compound & space group & system & functional & result \\
\hline
Ta3MoS8 & Immm, #71 & at 20 GPa & PBEsol & lattice constant a 6.216 Å; lattice constant b 8.110 Å; lattice constant c 8.125 Å; density 7.258 g/cm³; mean distance to the nearest neighbour 2.315 Å; mean distance from the S site to its 3 nearest neighbours 2.327 Å \\
SnSi2O6 & C2, #5 & -1% uniaxial strain along [100] & LDA & lattice constant a 8.945 Å; lattice constant b 4.780 Å; lattice constant c 5.631 Å; density 3.737 g/cm³; mean distance to the nearest neighbour 1.654 Å; shortest distance from Si to its first shell of neighbours 1.615 Å \\